compound & case & theory & remark & O K-edge absorption cross section at the 1st of 3 peaks [Mb] & O K-edge absorption cross section at the 2nd of 3 peaks [Mb] & maximum cross-section of the 3rd of 3 peaks in the O K-edge absorption spectrum [Mb] \\
\hline
amorphous InGaZnO4 cooled from the melt at 270 K/ps & O atom (neighbours Ga at 1.87 Å (which has 4 O), Zn at 1.99 Å (5 O), Zn at 2.03 Å (4 O), In at 2.29 Å (5 O)), defect-free, quenched sample 8, rearranged to a lower form, 1 eV broadening, energy scale calibrated to ZnO's measured peak & LAK with a full core hole on r2SCAN geometries & not checked against measurements; a learned potential made the glass & 0.83 & 0.90 & 0.37 \\
amorphous In-Ga-Zn oxide (In:Ga:Zn = 2:1:3) & O atom (neighbours Zn at 1.91 Å (which has 4 O), Zn at 1.91 Å (4 O), In at 2.02 Å (5 O)), defect-free, quenched sample 5, 1 eV broadening, energy scale calibrated to ZnO's measured peak & r2SCAN with a full core hole & not checked against measurements; a learned potential made the glass & 0.96 & 0.90 & 0.47 \\